DFT results

| crystal | method | remark | void-adjacent-site standard deviation of the effective U [eV] |
|---|---|---|---|
| molecule of O2 occupying an interstice in an amorphous oxide of Ga and Zn in the atomic ratio 1:1 | DFT-r2SCAN | a learned potential made the glass; not checked against measurements, and a related check on crystals missed | 0.47 |